Calculated properties

Ni$_2$Ge in P6$_3$/mmc, P = 4.5 GPa by BLYP => density of states within about 0.2 eV of the Fermi level 0.583 states/eV per atom